Simulation summary

| crystal | case | functional | result |
|---|---|---|---|
| intermediate in the aqueous cleavage of the Si-N bond of Si(OH)3-NHSi(OH)3 (a cluster model of silicon nitride) by two HF | 3 further explicit waters, etchant at 1 mol/L, its parts already together, associative path; at this point: adduct | ωB97M-V/SMD//B3LYP-D4 | Wiberg bond order between the central Si and the leaving N 0.37; IAO partial charge of the central Si 1.90 e; IAO atomic charge on the departing N atom -0.98 e; Wiberg bond index of the newly formed Si–F bond 0.53 |
| third transition state for Si–N bond breaking in silicon nitride wet etching by aqueous OH⁻ (cluster model Si(OH)3-NHSiH3) | 4 further explicit waters, etchant at 1 mol/L, associative path; at this point: Si-N breaks and H transfer | ωB97M-V/SMD//B3LYP-D4 | Wiberg bond order between the central Si and the leaving N 0.31; IAO partial charge of the central Si 1.85 e; IAO atomic charge on the departing N atom -0.94 e |
| the first intermediate in the aqueous cleavage of the Si-N bond of Si(CH3)(NH2)2-NHSiH3 (a cluster model of SiCN) by F⁻ with NH4⁺ | 3 further explicit waters, etchant at 1 mol/L, its parts already together, associative path; at this point: adduct | ωB97M-V/SMD//B3LYP-D4 | Wiberg bond order between the central Si and the leaving N 0.76; IAO partial charge of the central Si 1.71 e; IAO atomic charge on the departing N atom -1.17 e; Wiberg bond index of the newly formed Si–F bond 0.46 |
| second intermediate in the aqueous cleavage of the Si-N bond of Si(CH3)(OH)2-NHSiH3 (a cluster model of SiCN) by F⁻ with NH4⁺ | 3 further explicit waters, etchant at 1 mol/L, its parts already together, associative path; at this point: adduct | ωB97M-V/SMD//B3LYP-D4 | Wiberg bond order between the central Si and the leaving N 0.36; IAO partial charge of the central Si 1.80 e; IAO atomic charge on the departing N atom -0.94 e; Wiberg bond index of the newly formed Si–F bond 0.50 |
| second transition state for NH3-assisted hydrolysis of the Si–N bond in the silicon nitride cluster model Si(NH2)2(OH)-N(SiH3)2 in aqueous solution | 3 further explicit waters, etchant at 1 mol/L, associative path; at this point: Si-N breaks | ωB97M-V/SMD//B3LYP-D4 | Wiberg bond order between the central Si and the leaving N 0.10; IAO partial charge of the central Si 1.83 e; IAO atomic charge on the departing N atom -1.36 e |
| third transition state for Si–N bond breaking in silicon nitride wet etching by aqueous OH⁻ (cluster model SiF3-NHSiH3) | 6 further explicit waters, etchant at 1 mol/L, associative path; at this point: 2 H transfers | ωB97M-V/SMD//B3LYP-D4 | Wiberg bond order between the central Si and the leaving N 0.52; IAO partial charge of the central Si 1.91 e; IAO atomic charge on the departing N atom -1.07 e |
| the first transition state in the aqueous cleavage of the Si-N bond of SiF3-NHSi(NH2)3 (a cluster model of silicon nitride) by acid hydrolysis with H3O⁺ | 3 further explicit waters, etchant at 1 mol/L, associative path; at this point: Si-O forms | ωB97M-V/SMD//B3LYP-D4 | Wiberg bond order between the central Si and the leaving N 0.82; IAO partial charge of the central Si 2.08 e; IAO atomic charge on the departing N atom -1.22 e; Wiberg bond index of the forming Si–O bond 0.05 |
| the first intermediate in the aqueous cleavage of the Si-N bond of Si(NHSiH3)(NH2)2-NHSiH3 (a cluster model of silicon nitride) by two HF | 3 further explicit waters, etchant at 1 mol/L, its parts already together, associative path; at this point: adduct | ωB97M-V/SMD//B3LYP-D4 | Wiberg bond order between the central Si and the leaving N 0.74; IAO partial charge of the central Si 1.76 e; IAO atomic charge on the departing N atom -1.16 e; Wiberg bond index of the newly formed Si–F bond 0.43 |
| TS2 of aqueous H3PO4/H3O⁺ etching of the Si-N bond in Si(NH2)F2-NHSiH3, a silicon nitride cluster | 3 further explicit waters, etchant at 1 mol/L, its parts already together, associative path; at this point: H transfer | ωB97M-V/SMD//B3LYP-D4 | Wiberg bond order between the central Si and the leaving N 0.68; IAO partial charge of the central Si 1.94 e; IAO atomic charge on the departing N atom -1.08 e |
| the first transition state in the aqueous cleavage of the Si-N bond of Si(OH)3-NHSi(NH2)3 (a cluster model of silicon nitride) by OH⁻ | 3 further explicit waters, etchant at 1 mol/L, associative path; at this point: Si-O forms | ωB97M-V/SMD//B3LYP-D4 | Wiberg bond order between the central Si and the leaving N 0.75; IAO partial charge of the central Si 1.84 e; IAO atomic charge on the departing N atom -1.20 e; Wiberg bond index of the forming Si–O bond 0.24 |
| the fourth transition state in the aqueous cleavage of the Si-N bond of Si(NH2)F2-NHSiH3 (a cluster model of silicon nitride) by HO2⁻ (keeping its O-O bond) | 3 further explicit waters, etchant at 1 mol/L, associative path; at this point: H transfer | ωB97M-V/SMD//B3LYP-D4 | Wiberg bond order between the central Si and the leaving N 0.50; IAO partial charge of the central Si 1.85 e; IAO atomic charge on the departing N atom -1.04 e |
| second transition state in the aqueous cleavage of the Si-N bond of Si(NHSiH3)2(NH2)-NH2 (a silicon nitride cluster model) by HF with HCl | 3 further explicit waters, etchant at 1 mol/L, its parts already together, associative path; at this point: Si-N breaks | ωB97M-V/SMD//B3LYP-D4 | Wiberg bond order between the central Si and the leaving N 0.14; IAO partial charge of the central Si 1.85 e; IAO atomic charge on the departing N atom -0.83 e |